{"compound": "SrGa2Si2O8", "space_group": "P21/c, no. 14", "method": "r2SCAN", "dE_g/dP [meV/GPa]": 33.8, "calculated bandgap volume deformation potential α_V [eV]": -2.55, "calculated derivative of the smallest direct gap with respect to ln V [eV]": -2.55, "incompressibility K [GPa]": 75.6}
{"compound": "CuNiTeO6", "space_group": "P42nm, no. 102", "method": "r²SCAN+U", "dE_g/dP [meV/GPa]": 3.3, "calculated bandgap volume deformation potential α_V [eV]": -0.61, "volume dependence of the magnetic moment, ∂ln m/∂ln V": 0.86, "incompressibility K [GPa]": 186}
{"compound": "SiAs4Se8", "space_group": "F-43m, no. 216", "method": "r²SCAN+rVV10", "dE_g/dP [meV/GPa]": 4.0, "calculated bandgap volume deformation potential α_V [eV]": -0.16, "calculated derivative of the smallest direct gap with respect to ln V [eV]": -0.57, "incompressibility K [GPa]": 41.0}
{"compound": "Lu2NiMnO6", "space_group": "P21/c, no. 14", "method": "r²SCAN+U", "dE_g/dP [meV/GPa]": 7.3, "calculated bandgap volume deformation potential α_V [eV]": -1.46, "volume dependence of the magnetic moment, ∂ln m/∂ln V": 0.23, "incompressibility K [GPa]": 200}
{"compound": "BaMnRuO6", "space_group": "P312, no. 149", "method": "r²SCAN+U", "dE_g/dP [meV/GPa]": 1.0, "calculated bandgap volume deformation potential α_V [eV]": -0.10, "calculated derivative of the smallest direct gap with respect to ln V [eV]": -0.33, "volume dependence of the magnetic moment, ∂ln m/∂ln V": 0.34, "incompressibility K [GPa]": 92.3}
{"compound": "RhSnF6", "space_group": "P-1, no. 2", "method": "r2SCAN", "dE_g/dP [meV/GPa]": 15.2, "calculated bandgap volume deformation potential α_V [eV]": -0.41, "calculated derivative of the smallest direct gap with respect to ln V [eV]": -0.17, "volume dependence of the magnetic moment, ∂ln m/∂ln V": 0.07, "incompressibility K [GPa]": 26.9}
{"compound": "Ba3GeO", "space_group": "Pnma", "method": "r²SCAN+rVV10", "dE_g/dP [meV/GPa]": -36.9, "calculated bandgap volume deformation potential α_V [eV]": 1.56, "calculated derivative of the smallest direct gap with respect to ln V [eV]": 1.50, "incompressibility K [GPa]": 42.3}
{"compound": "C14H32N6", "space_group": "P-1, no. 2", "method": "r²SCAN+rVV10", "dE_g/dP [meV/GPa]": 62.9, "calculated bandgap volume deformation potential α_V [eV]": -0.85, "calculated derivative of the smallest direct gap with respect to ln V [eV]": -1.32, "incompressibility K [GPa]": 13.6}
{"compound": "Sr4MgSi2N6", "space_group": "Fddd, no. 70", "method": "r2SCAN", "dE_g/dP [meV/GPa]": 58.5, "calculated bandgap volume deformation potential α_V [eV]": -5.46, "calculated derivative of the smallest direct gap with respect to ln V [eV]": -5.36, "incompressibility K [GPa]": 93.3}
{"compound": "Mg2Se3O8", "space_group": "C2/c, no. 15", "method": "r2SCAN", "dE_g/dP [meV/GPa]": 16.4, "calculated bandgap volume deformation potential α_V [eV]": -0.69, "calculated derivative of the smallest direct gap with respect to ln V [eV]": -0.56, "incompressibility K [GPa]": 42.0}
{"compound": "KPb2Br5", "space_group": "I4/mcm, no. 140", "method": "r²SCAN+rVV10", "dE_g/dP [meV/GPa]": -44.1, "calculated bandgap volume deformation potential α_V [eV]": 0.93, "calculated derivative of the smallest direct gap with respect to ln V [eV]": 2.02, "incompressibility K [GPa]": 21.0}
{"compound": "CuSiAsS", "space_group": "R3m, no. 160", "method": "r2SCAN", "dE_g/dP [meV/GPa]": -0.2, "calculated bandgap volume deformation potential α_V [eV]": 0.02, "calculated derivative of the smallest direct gap with respect to ln V [eV]": -5.95, "incompressibility K [GPa]": 84.5}